W2S3Te (#6) was studied in PET-MAD-S 1.6+D3(BJ) (machine-learned potential), where its cell volume per atom equals 20 Å³ per atom.
Within LDA, SrScPt2Zn (#22) is found to have a cell volume per atom of 20 Å³ per atom.
Within PBEsol, LiScSTe (P3m1) is found to have a cell volume per atom of 23 Å³ per atom.
TiIrRhPb (#119) was studied in HSE12, where its cell volume per atom equals 16 Å³ per atom.
Within PBEsol, Al6P5As (#21) (at 2 GPa) is found to have a cell volume per atom of 20 Å³ per atom.
Within r2SCAN+D3(BJ), W2MoS6 (#8) is found to have a cell volume per atom of 18 Å³ per atom.
Cs2Sn2Br4ClI (#38) was studied in PBEsol, where its cell volume per atom equals 38 Å³ per atom.
LiLaSTe (P3m1) was studied in PBEsol, where its cell volume per atom equals 29 Å³ per atom.
Within PBEsol, TaNbCuAl3 (#160) (+2% uniaxial strain along [1-100]) is found to have a cell volume per atom of 15 Å³ per atom.
Within PBEsol, TiIrAl4 (#65) is found to have a cell volume per atom of 18 Å³ per atom.
NbZn2Al3 (P4/mmm) was studied in PET-OMAD-S (machine-learned potential), where its cell volume per atom equals 16 Å³ per atom.
VMo6 (#166) was studied in vdW-DF-cx, where its cell volume per atom equals 15 Å³ per atom.